diffusion of the interstitial O along the (110) twin boundary in MnP-type NiSi by RPBE (remark: not checked against measurements; some host atoms leave their sites in the lowest form) → E_seg relative to the same defect in bulk NiSi (negative = bound) -0.64 eV